Computed values

The (001) facet of NiBi$_{2}$O$_{6}$ (P4$_{2}$/mnm) (9.8 Å thick film) was studied in DFT-HSE06 (remark: doubtful: it includes the strain energy of another functional's geometry), where its surface energy equals 1.53 J/m². The (100) facet of Y$_{4}$N$_{3}$ (I4/mmm) (4.9 Å thick film) was studied in PET-OMAD-S (machine-learned potential), where its surface energy equals 0.86 J/m². Within vdW-DF, the (10-10) facet of TiNi$_{2}$Si$_{6}$ (P-3m1) (6.4 Å thick film) (remark: doubtful: it includes the strain energy of another functional's geometry) is found to have a surface energy of 1.23 J/m². The (100) facet of LaSeCl (Pnma) (18.8 Å thick film) was studied in DFT (LDA) (remark: doubtful: it includes the strain energy of another functional's geometry), where its surface energy equals 0.90 J/m². Within DFT-r2SCAN, the (11-20) facet of BaRuPtO$_{6}$ (P312) (7.9 Å thick film) is found to have a surface energy of 0.89 J/m². Within HISS, the (001) facet of Y$_{2}$SiSe (I4$_{1}$/amd) (8.6 Å thick film) (remark: doubtful: it includes the strain energy of another functional's geometry) is found to have a surface energy of 0.75 J/m². Within DFT-PBEsol, the (010) facet of Ag$_{2}$TeS$_{3}$ (Cc) (5.7 Å thick film) is found to have a surface energy of 0.23 J/m². Within PET-OMat-S (machine-learned potential), the (10-10) surface of Mg6AuBi2 (P-62m) (13.2 Å film) is found to have a surface energy of 0.40 J/m².